Calculated properties

## GST-124 (GeSb₂Te₄), two-dimensional crystal
PW91 results
remark: doubtful
conduction band minimum below the vacuum level: 4.23 eV

## ordered PbGe₂.₅Si₂.₅ (P3m1), (0001) in-plane biaxial strain of -0.8%
r2SCAN meta-GGA results
strain component in the direction normal to (0001): 0.421 %

## beta-trimagnesium diarsenide, (10-10) in-plane biaxial strain of -2%
revTPSS results
hole effective mass mh* harmonically averaged over directions: 0.197 m₀
elastic strain energy: 4.912 meV/atom
average of the two in-plane principal stresses (tension taken as positive): -1.877 GPa

## CFKO₃Sr (P-6m2), +4.5% axial strain along [0001] at fixed cross-section
PBE+D3(BJ)-ATM results
remark: without LO-TO splitting
highest Γ-point phonon frequency: 1402 1/cm

## disodium metasilicate (Na₂SiO₃) (Cmc2₁), +2% (010) biaxial strain, out-of-plane dimension fixed
r²SCAN+D4 results
electron band mass: 0.47 m₀

## wurtzite aluminium arsenide (P6₃mc), (0001) in-plane biaxial strain of +3%
GFN1-xTB (tight binding) results
elastic strain energy: 15.77 meV/atom
average of the two in-plane principal stresses (tension taken as positive): 3.667 GPa

## TiWCo4 (F-43m), +2.25% biaxial strain in the (111) plane
r2SCAN meta-GGA results
calculated band gap: 0.00 eV

## Al₂NP (R3m), (0001) in-plane biaxial strain of +1.2%
TPSS results
elastic strain energy: 3.132 meV/atom
average of the two in-plane principal stresses (tension taken as positive): 2.763 GPa